Sc2Ge2Se7 (space group C2/m) was studied in DFT-r2SCAN, where its volume equals 27.2 Å³ per atom.